Relaxed structures from a DFT study of N on O's site next to Zn on In's site in In2O3 (Ia-3)

They can include metastable forms, forms that only their symmetry keeps from distorting, and reference structures, such as a clean host or a free molecule. Many lattices were held, and may come from another functional. Learned potentials proposed many of the starting structures, and made any amorphous part.

A supercell with the defect (31 In, 1 N, 47 O and 1 Zn atoms, charge +3, net moment 1 μB), relaxed in r2SCAN:
80
Lattice="0 10.157 0 0 0 -10.157 -10.157 0 0" pbc="T T T"
In -5.147 0.026 -10.147
In -10.127 5.03 -10.098
In -7.557 7.878 -10.079
In -0.012 0.088 -10.034
In -2.637 7.349 -10.018
O -6.541 1.335 -9.203
O -3.652 3.742 -9.21
O -8.727 6.389 -9.169
O -1.441 8.853 -9.068
O -1.026 1.488 -8.82
O -9.165 3.614 -8.838
O -6.409 4.099 -8.754
O -1.356 6.051 -8.759
O -4.153 6.478 -8.806
O -6.039 8.726 -8.804
O -3.764 0.974 -8.742
O -8.811 9.167 -8.738
In -5.092 2.54 -7.976
In -0.004 7.609 -7.94
In -2.258 0.046 -7.58
In -2.887 5.031 -7.645
In -7.937 5.054 -7.628
In -7.24 10.147 -7.63
In -10.155 2.567 -7.299
In -5.112 7.583 -7.279
O -8.773 1.012 -6.599
O -1.338 4.096 -6.519
O -6.422 6.026 -6.51
O -3.753 9.142 -6.508
O -6.015 1.401 -6.428
O -4.102 3.613 -6.428
O -9.202 6.514 -6.418
O -0.971 8.722 -6.234
O -8.708 3.72 -6.084
O -3.682 6.344 -6.093
O -1.403 1.321 -6.035
O -6.491 8.818 -6.013
In -10.019 0.068 -5.227
In -2.609 7.835 -5.184
In -5.037 0.001 -5.088
In -7.562 2.211 -5.125
In -2.545 2.875 -5.091
In -10.126 5.01 -5.126
In -5.093 5.035 -5.103
In -7.563 7.25 -5.106
O -3.618 1.316 -4.089
O -6.506 3.737 -4.116
O -1.434 6.449 -4.102
O -8.8 8.849 -4.118
O -9.186 1.424 -3.787
O -0.974 3.671 -3.754
O -8.749 5.985 -3.761
O -6.387 0.945 -3.67
O -3.749 4.099 -3.668
O -5.984 6.534 -3.748
O -3.848 8.73 -3.689
Zn -10.027 7.459 -3.596
In -5.092 2.554 -2.897
In -7.958 0.026 -2.591
In -2.225 5.068 -2.592
In -7.262 5.085 -2.546
In -2.982 0.067 -2.431
In -10.149 2.556 -2.228
In -5.047 7.603 -2.192
N -0.338 7.941 -1.776
O -1.337 0.926 -1.482
O -6.051 3.658 -1.361
O -8.823 4.11 -1.435
O -3.61 6.095 -1.397
O -6.554 9.137 -1.423
O -4.154 1.464 -1.312
O -9.456 8.549 -1.166
O -0.797 6.856 -1.134
O -8.764 1.277 -1.006
O -1.414 3.815 -1.002
O -6.451 6.405 -0.979
O -3.736 8.842 -0.922
In -2.563 2.234 -0.013
In -7.608 2.874 -0.031
In -5.06 5.054 -0.022

A supercell with the defect (31 In, 1 N, 47 O and 1 Zn atoms, charge +3, net moment 1 μB), relaxed in HSE06:
80
Lattice="0 10.157 0 0 0 -10.157 -10.157 0 0" pbc="T T T"
In -5.152 0.029 -10.141
In -10.126 5.026 -10.093
In -7.556 7.879 -10.073
In -0.023 0.087 -10.032
In -2.641 7.354 -10.013
O -6.544 1.336 -9.2
O -3.652 3.749 -9.205
O -8.721 6.386 -9.164
O -1.454 8.856 -9.05
O -1.031 1.49 -8.828
O -9.159 3.614 -8.842
O -6.409 4.092 -8.759
O -1.354 6.054 -8.754
O -4.15 6.481 -8.806
O -6.05 8.729 -8.802
O -3.767 0.986 -8.74
O -8.82 9.166 -8.732
In -5.093 2.545 -7.975
In -0.006 7.608 -7.938
In -2.267 0.05 -7.577
In -2.884 5.034 -7.644
In -7.932 5.056 -7.632
In -7.245 10.15 -7.631
In -10.154 2.567 -7.308
In -5.111 7.588 -7.281
O -8.771 1.021 -6.601
O -1.336 4.086 -6.523
O -6.418 6.032 -6.515
O -3.757 9.143 -6.504
O -6.024 1.403 -6.431
O -4.094 3.616 -6.429
O -9.2 6.516 -6.42
O -0.979 8.721 -6.213
O -8.706 3.721 -6.097
O -3.687 6.348 -6.099
O -1.397 1.319 -6.048
O -6.488 8.82 -6.019
In -10.008 0.069 -5.239
In -2.615 7.83 -5.18
In -5.038 0.009 -5.094
In -7.561 2.22 -5.127
In -2.542 2.87 -5.096
In -10.125 5.003 -5.134
In -5.091 5.037 -5.106
In -7.556 7.25 -5.113
O -3.622 1.32 -4.087
O -6.501 3.741 -4.116
O -1.442 6.438 -4.099
O -8.803 8.857 -4.115
O -9.177 1.427 -3.793
O -0.98 3.667 -3.759
O -8.729 5.967 -3.79
O -6.382 0.956 -3.676
O -3.751 4.091 -3.676
O -5.98 6.537 -3.749
O -3.834 8.738 -3.685
Zn -10.016 7.439 -3.604
In -5.096 2.561 -2.898
In -7.949 0.036 -2.6
In -2.235 5.056 -2.599
In -7.262 5.085 -2.547
In -3.006 0.083 -2.424
In -10.152 2.554 -2.233
In -5.045 7.603 -2.191
N -0.268 7.879 -1.765
O -1.35 0.928 -1.489
O -6.058 3.664 -1.362
O -8.826 4.102 -1.437
O -3.602 6.1 -1.395
O -6.563 9.138 -1.42
O -4.162 1.476 -1.306
O -0.788 6.868 -1.093
O -9.465 8.542 -1.134
O -8.777 1.271 -1.013
O -1.411 3.817 -1.009
O -6.447 6.408 -0.984
O -3.75 8.847 -0.921
In -2.565 2.242 -0.011
In -7.61 2.871 -0.034
In -5.061 5.056 -0.02

A supercell with the defect (31 In, 1 N, 47 O and 1 Zn atoms, charge +3, net moment 1 μB), relaxed in PBEsol:
80
Lattice="0 10.157 0 0 0 -10.157 -10.157 0 0" pbc="T T T"
In -5.148 0.029 -10.147
In -10.129 5.028 -10.098
In -7.557 7.884 -10.078
In -0.015 0.093 -10.029
In -2.641 7.351 -10.013
O -6.541 1.337 -9.198
O -3.656 3.742 -9.209
O -8.731 6.392 -9.17
O -1.443 8.855 -9.065
O -1.031 1.491 -8.816
O -9.163 3.615 -8.838
O -6.411 4.096 -8.759
O -1.358 6.052 -8.761
O -4.155 6.474 -8.803
O -6.04 8.728 -8.804
O -3.762 0.978 -8.746
O -8.811 9.168 -8.738
In -5.091 2.541 -7.977
In -0.005 7.61 -7.942
In -2.257 0.048 -7.578
In -2.887 5.031 -7.645
In -7.937 5.055 -7.632
In -7.238 10.145 -7.627
In -10.153 2.567 -7.297
In -5.112 7.585 -7.276
O -8.77 1.015 -6.596
O -1.339 4.091 -6.519
O -6.421 6.025 -6.511
O -3.753 9.143 -6.506
O -6.014 1.397 -6.428
O -4.098 3.615 -6.43
O -9.199 6.511 -6.423
O -0.976 8.723 -6.241
O -8.707 3.719 -6.087
O -3.686 6.345 -6.096
O -1.397 1.322 -6.036
O -6.486 8.817 -6.015
In -10.018 0.063 -5.228
In -2.609 7.836 -5.183
In -5.034 0.001 -5.084
In -7.561 2.208 -5.125
In -2.543 2.875 -5.091
In -10.126 5.01 -5.13
In -5.093 5.033 -5.104
In -7.562 7.248 -5.109
O -3.616 1.318 -4.085
O -6.504 3.736 -4.115
O -1.434 6.444 -4.106
O -8.801 8.846 -4.12
O -9.185 1.42 -3.784
O -0.975 3.675 -3.753
O -8.745 5.98 -3.77
O -6.388 0.947 -3.674
O -3.749 4.095 -3.673
O -5.985 6.53 -3.748
O -3.85 8.734 -3.69
Zn -10.027 7.454 -3.597
In -5.093 2.554 -2.899
In -7.96 0.025 -2.591
In -2.227 5.067 -2.594
In -7.26 5.086 -2.547
In -2.981 0.069 -2.429
In -10.151 2.556 -2.227
In -5.046 7.605 -2.193
N -0.302 7.913 -1.785
O -1.339 0.933 -1.477
O -6.054 3.661 -1.363
O -8.824 4.108 -1.435
O -3.61 6.098 -1.394
O -6.553 9.138 -1.421
O -4.158 1.464 -1.312
O -9.461 8.558 -1.159
O -0.803 6.87 -1.12
O -8.769 1.278 -1.006
O -1.413 3.815 -1.006
O -6.45 6.409 -0.983
O -3.738 8.843 -0.923
In -2.564 2.234 -0.014
In -7.608 2.874 -0.032
In -5.061 5.055 -0.024

A supercell with the defect (31 In, 1 N, 47 O and 1 Zn atoms, charge +3, net moment 1 μB), relaxed in RPBE:
80
Lattice="0 10.157 0 0 0 -10.157 -10.157 0 0" pbc="T T T"
In -10.129 5.033 -10.103
In -7.56 7.881 -10.084
In 0.001 0.098 -10.027
In -2.64 7.347 -10.014
O -6.55 1.328 -9.202
O -3.644 3.741 -9.215
O -8.727 6.388 -9.173
O -1.443 8.86 -9.075
O -1.027 1.502 -8.822
O -9.168 3.605 -8.841
O -1.352 6.052 -8.757
O -4.161 6.476 -8.806
O -6.032 8.716 -8.811
O -3.766 0.969 -8.743
O -6.405 4.101 -8.747
O -8.809 9.166 -8.735
In -5.091 2.535 -7.98
In -0.006 7.613 -7.938
In -2.257 0.049 -7.582
In -2.888 5.027 -7.647
In -7.943 5.053 -7.629
In -7.233 10.139 -7.622
In -10.153 2.567 -7.29
In -5.118 7.578 -7.273
O -8.781 1.002 -6.603
O -1.333 4.102 -6.524
O -6.425 6.019 -6.513
O -3.757 9.142 -6.521
O -6.005 1.399 -6.419
O -4.104 3.599 -6.424
O -9.206 6.522 -6.41
O -0.966 8.713 -6.232
O -8.697 3.721 -6.075
O -3.679 6.333 -6.091
O -1.412 1.317 -6.029
O -6.497 8.819 -6.002
In -10.035 0.069 -5.211
In -2.609 7.837 -5.189
In -7.56 2.197 -5.123
In -2.544 2.879 -5.087
In -10.123 5.012 -5.117
In -5.098 5.027 -5.103
In -7.571 7.247 -5.097
In -5.027 10.149 -5.077
O -3.589 1.3 -4.09
O -6.518 3.735 -4.112
O -1.451 6.44 -4.106
O -8.794 8.856 -4.117
O -9.188 1.434 -3.785
O -0.973 3.666 -3.754
O -5.979 6.54 -3.755
O -6.378 0.932 -3.657
O -3.755 4.098 -3.657
O -8.767 5.994 -3.732
O -3.845 8.717 -3.691
Zn -10.058 7.485 -3.602
In -5.085 2.542 -2.899
In -7.965 0.022 -2.584
In -2.224 5.074 -2.588
In -7.26 5.087 -2.546
In -2.939 0.046 -2.439
In -10.145 2.562 -2.225
In -5.046 7.606 -2.193
N -0.396 7.995 -1.777
O -1.304 0.92 -1.499
O -6.046 3.644 -1.359
O -8.828 4.119 -1.442
O -3.622 6.093 -1.4
O -6.546 9.134 -1.431
O -4.139 1.457 -1.321
O -0.811 6.861 -1.168
O -9.457 8.561 -1.199
O -8.747 1.28 -0.997
O -1.423 3.821 -0.999
O -6.463 6.4 -0.98
O -3.719 8.845 -0.922
In -5.146 0.027 -0.001
In -2.56 2.228 -0.024
In -7.605 2.878 -0.03
In -5.059 5.05 -0.028
